First-principles data

formula & case & theory & remark & result \\
\hline
interstitial hydrogen near the interface between amorphous La$_{2}$O$_{3}$ and the underlying amorphous SiO$_{2}$ & inside the amorphous La$_{2}$O$_{3}$ film, 2.8 Å off interface 1, +1 state bonded to 1 lanthanum and 1 oxygen, -1 state bonded to 4 lanthanum & HISS & one site in one model; a metastable level in HSE06; the H stays a proton, with its electrons on the stack's own atoms; not converged with the cell's size; its depth differs with its charge; the same calculation in HSE06 missed its lab check & transition level above valence band of amorphous La2O3 (0/-1) 2.84 eV \\
oxygen vacancy (V_O) close to the interface between amorphous La$_{2}$O$_{3}$ and amorphous HfO$_{2}$ & 3-coordinated site (all Hf) in amorphous HfO$_{2}$, 4.1 Å away from interface 2 & HISS & one site in one model; a metastable level in HSE06; the glass itself may hold the carrier; the same calculation in HSE06 missed its lab check & transition level above valence band of amorphous La2O3 (0/-1) 4.83 eV; transition level above valence band of amorphous La2O3 (-1/-2) 4.77 eV \\